Calculated properties

Task: estimate the hybrid DFT (HSE06) result for interstitial Mo in wurtzite GaN (P63mc) (charge +1, spin 1/2, about C3v symmetry, nucleus: Ga with 4 N at 1.92 to 2.00 Å and 1 Mo at 2.69 Å, 2.69 Å from the atom with the most spin, mean of 3 alike) (remark: the sign means little, as η is near 1).
Answer: quadrupole coupling eQVzz/h of ⁶⁹Ga -15.2 MHz and field-gradient asymmetry η 0.93